{"formula": "Ir3Si5", "sg": "P21/c, no. 14", "xc": "RPBE//rev-vdW-DF2", "harmonic enthalpy of formation at 298 K [eV/atom]": -0.603}
{"formula": "gaseous Se(SH)2⁺", "case": "doublet, cation of: bis(sulfanyl)selenium", "xc": "ωB97X-D3(BJ)", "zero-point energy [eV]": 0.539, "lowest harmonic wavenumber [cm-1]": 120, "highest harmonic wavenumber [cm-1]": 2713}
{"formula": "zinc blende Al0.67Sc0.33N with La on 16.7% of the cation sites", "case": "stress-free, one quasi-random Al24Sc16La8N48 cell", "xc": "HSE06 on r²SCAN+rVV10 geometries", "remark": "not checked against measurements", "energy relative to the wurtzite phase [meV per formula unit]": 127.1}
{"formula": "amorphous LaAlO3", "case": "reaction La-O + HF → La-F + H-O of one molecule with one La-O bond, at one 2.5 Å bond picked as typical, with the attacked La bonded to 8 O, and the leaving O to 1 Al and 3 La at angles of 92°, 98° and 104° to the bond", "xc": "PBE0-D3(BJ) on r²SCAN+rVV10 geometries", "remark": "a learned potential made the glass; the molecule falls apart with no barrier", "calculated gap of the cell at Γ (in the product) [eV]": 6.02}